First-principles data

Within rev-vdW-DF2//r2SCAN+rVV10, the reaction O-H* + MoF6 → O-MoF5* + HF on GaN(0001) slab in which three of every four top gallium atoms carry OH and the fourth carries H₂O (lateral cell area: 1.05 nm²) (remark: r2SCAN+rVV10 missed its lab check on barriers; a higher saddle may lie on the way; the polar slab has an unscreened field; the slab has a lower form) is found to have a ΔE‡ relative to the separated reactants of -0.80 eV.

The reaction MoOF3* + H2 → MoHF3(OH)* on TiN(111), with a full layer of O in the places of the next N, and H on one O in three, carrying the product of O-H* + MoOF4 → O-MoOF3* + HF (0.93 nm² cell) was studied in r2SCAN+rVV10 (remark: not checked against measurements), where its activation energy from the adsorbed state equals 1.64 eV, its ΔE‡ relative to the separated reactants equals 1.54 eV and its reaction energy from the separated reactants to the adsorbed products, with the surface annealed equals 0.50 eV.